Calculated properties

Within BLYP+U, Li2CoMn3O8 [R3m] (+1% biaxial strain in the (0001) plane) is found to have a maximum local spin moment of 2.995 μB.
Within PBE+U, Cu2CoSnS4 (copper cobalt tin sulfide) [Fmm2] (+1% uniaxial strain along [001]) is found to have a maximum local spin moment of 2.399 μB.
A nanosheet of FeCl3 (ferric chloride) was studied in LDA, where its maximum local spin moment equals 3.711 μB.
CsK2V8O17 [Cm] was studied in r²SCAN, where its maximum local spin moment equals 1.740 μB.
Within GGA-PBEsol, FeNbO4 (iron(III) niobate) [Cmmm] (+2% biaxial strain in the (001) plane, other dimensions held) (remark: not the ground state) is found to have a maximum local spin moment of 3.760 μB, an E_strain of 10.52 meV atom⁻¹ and an average in-plane stress (tensile positive) of 7.355 GPa.
Li2V2O3Te3 [R3] was studied in GGA-PBEsol (remark: doubtful), where its maximum local spin moment equals 1.791 μB.
Within PBE+D3(BJ), CeO (cerium monoxide) [R3m] (at 6 GPa) (remark: not the ground state) is found to have a maximum local spin moment of 0.617 μB.
Within GGA-PBEsol, EuHfO2S [P4/mmm] (on the lattice of EuTiO2S) is found to have a maximum local spin moment of 6.589 μB.
KBaCoO3 [Cmce] was studied in r²SCAN, where its maximum local spin moment equals 2.790 μB.
MnSb2Se4 [C2/m] (spins ferromagnetic) was studied in rVV10, where its maximum local spin moment equals 4.196 μB.
Within r²SCAN, Rb3Co2NiF9 [R-3m] is found to have a maximum local spin moment of 2.740 μB.
MnBr2 [C2/m] was studied in LDA, where its maximum local spin moment equals 4.690 μB. When MnBr2 (CdI2 type, P-3m1) is measured, the ordered moment is 5 μB (for Mn).
Within PBE+U, MnNi2B2O6 [Pnnm] is found to have a maximum local spin moment of 4.620 μB.
CaNi6As4 [P-6m2] was studied in GGA-PBE, where its maximum local spin moment equals 0.000 μB.
MgNi3O4 [R-3m] (+2.4% biaxial strain in the (11-20) plane) was studied in WC, where its maximum local spin moment equals 1.301 μB.
MgMnAlO4 [Imma] was studied in PBE+U, where its maximum local spin moment equals 3.840 μB.
Within GGA-PBE, cubic perovskite europium titanate is found to have a maximum local spin moment of 6.497 μB.
Within PBE+U, GdPd2Al [Pnma] is found to have a maximum local spin moment of 6.930 μB.
LiCoNbO4 [P4322] was studied in optB88-vdW, where its maximum local spin moment equals 2.528 μB.
rhombohedral double perovskite Ba2LaIrO6 (+1.2% biaxial strain in the (0001) plane) was studied in HSE, where its maximum local spin moment equals 1.299 μB.
MnC2O6 [P21/c] (+1.2% biaxial strain in the (001) plane) was studied in PBE+D3(BJ), where its maximum local spin moment equals 2.895 μB, its E_strain equals -0.092 meV atom⁻¹ and its average in-plane stress (tensile positive) equals 0.166 GPa.
Cu2CoSiS4 [I-42m] was studied in HSEsol, where its maximum local spin moment equals 2.508 μB.
Within HSE, Sr2ZrVO6 [P4/mmm] (+4.5% biaxial strain in the (001) plane) is found to have a maximum local spin moment of 0.839 μB.
Li2Mn3F8 [R-3m] was studied in LDA+U, where its maximum local spin moment equals 4.655 μB.
KCoZrF7 [Cmcm] was studied in PBE+U, where its maximum local spin moment equals 2.800 μB.
Within r²SCAN, Ag2NiMo2O8 [P-1] is found to have a maximum local spin moment of 1.700 μB.
Within PBE+U, AgCr3O2F6 [P21/c] is found to have a maximum local spin moment of 2.940 μB.
Within PBEsol+U, LiFeTiO4 [C2] is found to have a maximum local spin moment of 3.821 μB.
Within r²SCAN, CoRhF5 [C2/c] is found to have a maximum local spin moment of 2.760 μB.
Sr3Fe2Ni4P6 [Immm] was studied in GGA-PBE, where its maximum local spin moment equals 1.160 μB.
AgCrO2 (silver chromite) [P2/m] was studied in PBEsol+U, where its maximum local spin moment equals 2.919 μB.
Sr4IrMnO8 [P4/mmm] was studied in r²SCAN, where its maximum local spin moment equals 3.160 μB.